Simulation summary

Calculations on the YSc2N3(100) surface in P4/nmm (9.8 Å thick) with DFT-PBEsol yield a CBM depth below vacuum of 2.66 eV.
Calculations on the (100) surface of Y5TeSe5 in C2/m (12.2 Å film) with DFT-HSE06 (remark: doubtful: it includes the strain energy of another functional's geometry) yield a specific surface energy of 1.20 J/m^2.
With r2SCAN+rVV10, we obtain for a neutral germanium self-interstitial (Ge_i) in PbGe2Br6 in R-3m (relative to the pure elements, supercell of 36 atoms) an E_form of 2.43 eV.
With DFT (LDA), we obtain for a neutral gallium vacancy (VGa) (site 4 of 6) in Ga3AlN3P in P3m1 (relative to the pure elements, supercell of 48 atoms) (remark: doubtful: it includes the strain energy of another functional's geometry) an E_form of 5.64 eV.